DFT results

gas-phase reaction WO2F2 → WO2F + F by PBE0-D3(BJ) -> W-F internuclear distance to the outgoing ligand in the undissociated reactant 1.842 Å, total Wiberg-Mayer bond order to the leaving ligand 0.74, relaxed force constant of the breaking bond 507 N/m, Bader charge of the leaving ligand in the reactant -0.64 e, De to unrelaxed fragments 597 kJ/mol